When AlRu₃Ti₄ in P4/mmm is calculated with HSE06, the formation energy is -0.81 eV per atom. When MoSe₂Te₂Zr in P6̄m2 is calculated with rVV10, the formation energy is -0.52 eV per atom.